Compound & Space group & Method & Result \\
\hline
Sc2CoAl4Si2 & I4/mmm & DFT-r2SCAN & nearest neighbours (Co–Al) 2.37 Å; nearest neighbours (Al–Si) 2.70 Å; nearest neighbours (Sc–Si) 2.74 Å \\
SrNi$_6$As$_2$ & P4/mmm & DFT-r2SCAN & volume 14.9 Å³ per atom \\